1. Sr5EuMg2Ag4 in I4/mmm: PBEsol lowest zone-centre optic mode frequency (negative when imaginary) 40.31 cm^-1